| Crystal | Space group | Method | Electric field gradient Vzz at O [×10²¹ V/m²] | (Vxx − Vyy)/Vzz at the O site | Magnitude of e²qQ/h at the O site [MHz] | Maximum oxygen nuclear quadrupole resonance (NQR) frequency [MHz] |
|---|---|---|---|---|---|---|
| AcHfNpO6 | P-31c | r2SCAN+U | 0.88 | 0.48 | 0.543 | 0.156 |